formula	space group	system	method	remark	result
O_i near the a-Al$_{2}$O$_{3}$/a-InGa$_{3}$Zn$_{2}$O$_{8}$ interface	-	1.6 Å into the amorphous InGa3Zn2O8 from interface 2, bonded to 1 O at charge +2, bonded to 2 Ga + 1 Zn at charge -2	HISS	one site in one model; includes a wider rearrangement of the stack; not converged with the cell's size; the same calculation in HSE06 missed its lab check	Hubbard U of the defect level, U_eff, with q = +1 as the middle charge state 0.41 eV
polycrystalline fcc Cu conductor line with an insulating liner 1 nm thick	-	trench twice as deep as wide, 295 K, diffuse walls, no grain boundaries	PBEsol + a Boltzmann-Landauer line model	not checked against measurements; some of the line model's inputs missed their lab checks	line resistance (12 nm trench width) 266 Ω/μm
the gas-phase ion-pair formation e⁻ + IrCp(CO)(NCMe) → Ir(CO)(NCMe)⁺ + Cp⁻ + e⁻	-	NCMe: acetonitrile	PBE0-D3(BJ)//ωB97X-D3(BJ)	not checked against measurements	thermodynamic threshold energy at 0 K 8.61 eV
HfOsSi	P$\bar{6}$2m	r2SCAN structure	HSE06	-	resistivity–mean free path product for transport along a, constant-λ approximation 39.1 ×10⁻¹⁶ Ω m²; product of bulk resistivity and electron mean free path for current along c, with constant mean free path 7.01 ×10⁻¹⁶ Ω m²; ρλ (constant λ, from direction-averaged σ) 15.5 ×10⁻¹⁶ Ω m²
amorphous InZnO_x (In/Zn = 1/5)	-	O atom (neighbours Zn at 1.89 Å (which has 4 O), Zn at 2.03 Å (4 O), Zn at 2.10 Å (5 O), Zn at 2.10 Å (4 O); 2.77 Å from the defect) at interstitial H (charge 0; as H on metal; nearest metals Zn at 1.7 Å, Zn at 1.7 Å, Zn at 2.5 Å, Zn at 2.9 Å and Zn at 3.0 Å)	HSE06 on r²SCAN geometries	a learned potential made the glass; the structure isn't a minimum in HSE06; this form is never the stable one in HSE06	isotropic ¹⁷O hyperfine constant a$_{iso}$ -21.6 MHz; smallest-magnitude ¹⁷O A-tensor principal component 6.7 MHz; intermediate-magnitude ¹⁷O A-tensor principal component 7.1 MHz; ¹⁷O HFC tensor principal value of greatest magnitude -78.7 MHz
low-density a-InGaZnO$_{4}$ (ρ = 5.53 g/cm³)	-	O atom (bonded to 1 In and 2 Ga; 1.66 Å from the defect) at interstitial H (charge -1; as a hydroxyl; nearest metals Zn at 2.4 Å, Ga at 2.4 Å, Ga at 2.5 Å, Ga at 2.6 Å and In at 2.7 Å)	LAK on r²SCAN geometries	such values missed their lab check; a learned potential made the glass; metals trap two of the electrons, and in HSE06 such forms are almost never as stable as charge +1; includes a lasting rearrangement of the glass	nuclear quadrupole coupling constant C_Q of ¹⁷O 4.71 MHz
CF$_{3}$CCHC(CF$_{3}$)O on the Al-terminated (001) surface of θ-phase CuAl$_{2}$	-	-	optB88-vdW//rev-vdW-DF2	the same calculation in rev-vdW-DF2 missed its lab check; the surface itself rearranges; some starts fell apart, so it may be short-lived	formation energy w.r.t. H$_{2}$O(g) + CH$_{4}$(g) + HF(g) + H$_{2}$(g) 6.63 eV
T-phase (P42/nmc) ZrO$_{2}$ (112) film with 8 layers of metal ions and vacuum on both sides	-	indexed on a 3.6 × 3.6 × 5.2 Å cell, with 1 × (O replaced by 2 Cl) on each face per 37 Å² cell	r²SCAN+rVV10	not checked against measurements	bulk energy difference ΔE, parent phase minus monoclinic (P21/c) phase 60.9 meV per cation
BMe3 adsorbed on hydroxylated monoclinic HfO2(-111), with 2.3 terminal OH and 2.3 bridging OH per nm²	-	coverage 0.76 per nm², intact	r²SCAN+rVV10	-	sum of the net atomic Bader charges over the adsorbate -0.02 e; vacuum energy level shift on adsorption 0.44 eV
bare Ru(0001)	-	tetrakis(ethylmethylamido)hafnium adsorbed on a full inhibitor layer of ethanol (bound by EtOH → C2H5O* + ½ H2; 5.7 per nm²), less one molecule per cell,, 1.57 nm² cell	optB88-vdW//r²SCAN+rVV10	not checked against measurements	adsorption energy for molecular (undissociated) adsorption, negative if favorable -0.98 eV
Si–N bond cleavage by HF together with H$_{3}$O⁺ in the silicon nitride cluster model Si(NH$_{2}$)F$_{2}$-N(SiH$_{3}$)$_{2}$ in aqueous solution	-	3 further explicit waters, etchant at 1 mol/L, its parts already together, associative path	r²SCAN-D4/SMD//B3LYP-D4	this method missed its lab check	ΔG of the reactant complex vs. separated reactants (25 °C) 15.6 kJ/mol; activation free energy ΔG‡ from the isolated reactants to TS1 at 25 °C (H transfer with formation of the Si-F bond) 18.8 kJ/mol; Gibbs free energy of the first intermediate (adduct) relative to the separated reactants at 25 °C -36.2 kJ/mol; ΔG of TS2 vs. separated reactants (Si–O formation, 25 °C) -16.8 kJ/mol; Gibbs energy ΔG of the 2nd intermediate (addition complex) relative to the infinitely separated reactants at 25 °C -36.1 kJ/mol; Gibbs free energy of TS3 (H transfer) relative to the separated reactants at 25 °C -25.4 kJ/mol
a shorted capacitor of polar (Pca21) Hf0.5Zr0.5O2 (001) between Au(111) electrodes	-	8 cation planes thick, ordered alloy, fcc Au strained to fit the film, abrupt single-domain model, polarization counted from cubic fluorite, at the interface that the polarization points toward	r²SCAN+rVV10	not checked against measurements; an electrode reconstructed	number of contacts per unit area between film Hf and electrode Au atoms 11.4 per nm²; min. contact length (film Hf to electrode Au) 2.85 angstrom; mean contact distance between the film's hafnium and the electrode's gold atoms 3.26 angstrom; number of contacts per unit area between film Zr and electrode Au atoms 11.4 per nm²; min. contact length (film Zr to electrode Au) 2.93 angstrom; mean contact distance between the film's zirconium and the electrode's gold atoms 3.24 angstrom
corundum (Al$_{2}$O$_{3}$)	-	Ru at an interstitial site (Ru$_{i}$), net spin 2 μB at charge 0 and 1 μB at charge -1	HISS	the spin is unsure; a lower electronic state was found; one charge is never the lowest (negative U); from an extrapolated curve; such values missed their lab check	E$_{rel}$ (q = -1, from the q = 0 geometry) 3.40 eV
one Cl atom replacing one O atom in amorphous In-Ga oxide (In:Ga atomic ratio 2:1)	-	at an O site originally bonded to Ga at 1.90 Å, In at 2.14 Å, In at 2.20 Å, In at 2.43 Å, Fermi level at the conduction band minimum, against ½Cl2 and ½O2	r2SCAN	a learned potential made the glass; not checked against measurements; one site in one model	E^f (q = +1) 2.14 eV
aqueous conversion of [Cd(C6H4O2)(H2O)3] (trigonal bipyramidal, singlet, ligand bound by 2 phenolic O) to [Cd(C6H5O2)(OH)(H2O)3] (trigonal bipyramidal, singlet, ligand bound by 1 phenolic O, protonated at phenolic O)	-	balanced by liquid water; ligand, in any protonation state: catecholate	ωB97M-V/SMD//B3LYP-D4 with 12 explicit outer waters and a learned potential's vibrations	not checked against measurements; unsure by about 10 kJ/mol	standard-state Gibbs free energy change (25 °C) 49.0 kJ/mol
gaseous SiClBr2⁺	-	singlet, cation of: dibromochlorosilyl radical	ωB97X-D3(BJ)	-	distance between Si and Cl 1.951 angstrom; Si–Br distance (center to ligand) 2.098 angstrom; angle subtended at Si by two Br atoms 121 °; bromine–silicon–chlorine angle 119 °
Er-doped rocksalt GaN with 8.33% of the cation sites substituted	-	stress-free, one quasi-random Ga44Er4N48 cell	r²SCAN+rVV10	this method missed its lab check	E − E$_{wz}$ 750.0 meV per formula unit
Si DB backed by three O atoms near the Si$_{0.75}$Ge$_{0.25}$(001)/SiO$_{2}$ interface, Si$_{0.75}$Ge$_{0.25}$ strained to Si	-	3.6 Å into the amorphous SiO2 from interface 2, total charge 0, reaction: Si-H + H2O → Si-OH + H2	HISS	one path at one site in one model; an end point may not be fully relaxed; the products have a lower arrangement; not checked against measurements	E$_{final}$ − [E(isolated neutral passivated site) + E(H$_{2}$O, gas)] -0.59 eV
RuSi	Pm$\bar{3}$m	freestanding 0.21-nm-thick (110)-oriented thin film, 1 atomic layer	r2SCAN	magnetic here, unlike the bulk, perhaps spuriously	density of states at the Fermi level 0.501 states/(eV atom)
gaseous TaF4(SMe)	-	name: tetrafluoro(methanethiolato)tantalum	ωB97M-V//ωB97X-D3(BJ)	not checked against measurements	ionisation energy (vertical) 10.22 eV; first adiabatic ionization energy 9.28 eV; VEA 0.95 eV; EA (adiabatic) 1.44 eV; VDE (anion) 2.01 eV
H/Si$_{0.5}$Ge$_{0.5}$(100)-(2×1) with two H per dimer, one on each atom	-	surface Si atom (bonded to H and 2 Ge, and to O of the adsorbate; 0.3 Å above the adsorbate-free surface's top heavy atom) beside reacted N2O (split into N2 (with no bond to the surface) and O (on Si)), coverage 0.82 per nm²	PBEsol ΔSCF on r²SCAN+rVV10 geometries	one random arrangement of the alloy; other products may be lower	Si 2p3/2 XPS binding energy referred to the vacuum level of the surface before adsorption and calibrated to a single measured peak 105.03 eV; E$_{B}$(Si 2p3/2) − E$_{B}$(substrate Si 2p3/2) 0.95 eV
pair of neutral Fe and Mo atoms in vacuum	-	lowest electronic state found, spin-unrestricted	scalar-relativistic CCSD(T)	less sure, as one determinant describes the pair poorly; unlike r2SCAN's	net number of unpaired electrons at 1.1 Å 2
β-Si3N4(0001) with 6.0 NH2 and 6.0 NH per nm²	-	Ir atom (in C10H14IrO4; bonded to 4 O, and to 2 N of the surface) of the adsorbed product of the step N-H* + Ir(acac)3 → N-Ir(acac)2* + Hacac, coverage 0.67 per nm²	PBEsol ΔSCF on r²SCAN+rVV10 geometries	not checked against measurements; the product may have lower forms; less sure for a transition metal in a compound	core-level Ir 4f7/2 binding-energy shift (relative to Ir bonded to 6 O in gaseous Ir(acac)3) -1.09 eV
4H-SiC	P63mc	Tc on Si's site, on the hexagonal site of Si, net spin 1 μB at charge 0 and 0 μB at charge -1	DD-r²SCAN	such values missed their lab check	classical (Franck-Condon) emission energy for radiative electron capture at charge 0 0.66 eV; vertical optical ionization energy, electron to the conduction band, initial charge state -1 1.14 eV; E$_{em}$ for hole capture at q = -1 (vertical, if radiative) 2.36 eV; E$_{abs}$ for hole photoemission to the valence band from q = 0 (vertical) 2.84 eV
YNiAl2	Cmcm	r2SCAN structure, axes a < c < b	r²SCAN + Boltzmann transport with a constant mean free path	this method missed its lab check; so anisotropic that a polycrystal's value can lie far from the mean	effective carrier density derived from the magnitude of the averaged Hall coefficient at 295 K 2.64 ×10²² cm⁻³; μ$_{H}$/λ at 295 K (mean free path λ in nm) 1.34 cm²/(V s)
Ru-for-Ta substitution in amorphous Ir$_{45}$Ta$_{55}$	-	mean over sites	RPBE on r²SCAN geometries	the same calculation in r2SCAN missed its lab check; a learned potential made the glass; only 2 sites gave a value; sites were chosen for an easy hop of the host's atom	activation energy offset from tantalum self-diffusion by vacancy hopping (migration energy difference minus vacancy binding energy) 0.97 eV
gaseous germanium tetrabromide (GeBr4)	-	Ge atom (bonded to 4 Br), isolated molecule	RPBE ΔSCF on r²SCAN+rVV10 geometries	a 3p hole stands in for the 3d one	E$_{B}$(Ge 3d5/2) (E$_{vac}$ = 0, calibrated to one experimental line) 38.62 eV; ΔBE(Ge 3d5/2) vs. gas-phase GeH$_{4}$ (reference Ge bonded to 4 H) 1.77 eV
α-cristobalite SiO2(101) with 4.9 single silanols per nm²	-	surface O atom (bonded to H and Si, and to Hf of the adsorbate; donating an H bond to O; level with the adsorbate-free surface's top heavy atom) beside the adsorbed product of the step Ge-O-H* + HfCl4 → Ge-O-HfCl3* + HCl (earlier: GeCl4 binds at O-H and loses Cl as HCl, then H2O replaces the grafted group's Cl with OH, releasing HCl (three times)), coverage 0.61 per nm²	r²SCAN ΔSCF on r²SCAN+rVV10 geometries	its lab check passed, but had no case like this; the product may have lower forms	O 1s XPS binding energy referred to the vacuum level of the surface before adsorption and calibrated to a single measured peak 539.56 eV; E$_{B}$(O 1s) − E$_{B}$(substrate O 1s) 1.58 eV; initial-state component of the O 1s binding energy shift with respect to the substrate line 1.61 eV; final-state contribution to the O 1s core-level shift relative to the substrate peak -0.03 eV
wz-GaN with a cation-site Sc concentration of 41.7%	-	(0001) film at -1% biaxial strain, one quasi-random Ga28Sc20N48 cell, single domain	LDA	the same calculation in r2SCAN+rVV10 missed its lab check	piezoelectric charge constant d$_{33}$,f of a clamped film, perpendicular to the film plane 7.47 pm/V
interstitial O in amorphous In-Ga-Zn-O with an In:Ga:Zn atomic ratio of 5:1:6	-	at a site where it rests at charge 0 as a peroxide ion, with O bonded to Ga at 1.88 Å, Zn at 1.98 Å, and O bonded to Zn at 1.98 Å, Zn at 2.01 Å, Fermi level at the conduction band minimum, against ½O2	HSE06 (relaxed in HSE06)	a learned potential made the glass; not checked against measurements, and a related check on crystals missed; one site in one model; includes a lasting rearrangement of the glass	E^f (q = -1) 0.36 eV; E^f (q = -2) -0.75 eV
aqueous conversion of [CdCl3(H2O)3]⁻ (octahedral, singlet) to [CdCl3(H2O)]⁻ (tetrahedral, singlet)	-	balanced by liquid water	ωB97M-V/SMD//B3LYP-D4 with 12 explicit outer waters and a learned potential's vibrations	not checked against measurements; unsure by about 10 kJ/mol	standard-state Gibbs free energy change (25 °C) 8.0 kJ/mol
[TiF$_{2}$(H$_{2}$O)$_{4}$]⁺ dissolved in water	-	octahedral, doublet	B3LYP-D4/C-PCM with no outer waters	-	internuclear distance of the Ti–F bond 1.862 angstrom; shortest Ti–O(water) distance 2.124 angstrom; maximum Ti–O distance to coordinated water 2.192 angstrom